InGaZnO4 in the amorphous state, O atom (bonded to 2 In and 1 Ga; 3.60 Å from the defect) at interstitial H (charge +1; as a hydroxyl; nearest metals Zn at 2.3 Å, Ga at 2.4 Å, Zn at 2.8 Å, In at 3.0 Å and Ga at 3.1 Å) by DFT (r2SCAN) (remark: not checked against measurements; a learned potential made the glass; the structure isn't a minimum in HSE06; includes a lasting rearrangement of the glass; without the cell's charged background, about 0.2 eV higher per unit of positive charge; with the core hole its sign may differ) -> initial-state O 1s binding-energy shift (relative to its element's mean in the defect-free film) -0.04 eV, initial-state O 1s binding-energy shift (relative to the same atom without the defect) 0.12 eV